DFT results

r2SCAN+rVV10 gives Mo(CO)₆ at bare θ-TaN(0001) with Ta termination (undissociated, 1.12 molecules/nm²) (remark: the program warned about an electronic state; partly dissociated, with a bond stretched by over 18%; the surface is metastable, as it has a lower form; at best metastable, as a reacted form is lower in r2SCAN+rVV10) a shortest interfacial Mo-Ta bond, adsorbate Mo to substrate Ta of 2.69 Å, a shortest interfacial O-Ta bond, adsorbate O to substrate Ta of 2.06 Å, a shortest interfacial C-Ta bond, adsorbate C to substrate Ta of 2.09 Å, a largest Mo-C bond length change upon adsorption of 0.397 Å and a largest C-O bond length change upon adsorption of 0.259 Å.